Simulation summary

Q: What does HSE06 give for a C vacancy with 2 N in place of 2 Si beside it near the interface of SiO2 on the polar faces of 4H-SiC (depth 3.8 Å in the 4H-SiC, SiO$_{2}$ on Si-face (0001), interface 1) (remark: one site in one model; the defect moves or rebonds away from this site)?
A: The net spin moment (charge state -3) is 1 μB and the largest Hirshfeld spin of one atom, on C (charge state -3) is 0.47 μB.